{"formula": "ordered HfTe1.5S1.5", "case": "2D form, biaxial in-plane strain ε = +1%", "xc": "DFT (LDA)", "density of states N(E) averaged over approximately EF ± 0.2 eV [states/eV per atom]": 0.219}
{"formula": "Cr3Pb", "sg": "Pm-3n", "xc": "DFT (LDA)", "remark": "doubtful", "density of states N(E) averaged over approximately EF ± 0.2 eV [states/eV per atom]": 0.945}
{"formula": "WCu", "sg": "Pm-3m", "xc": "LAK", "density of states N(E) averaged over approximately EF ± 0.2 eV [states/eV per atom]": 0.919, "Fermi-surface average of vF [10⁵ m/s]": 4.083}
{"formula": "SiSn", "sg": "P3m1", "case": "+1.5% biaxial strain in the (0001) plane", "xc": "WC", "density of states N(E) averaged over approximately EF ± 0.2 eV [states/eV per atom]": 0.160}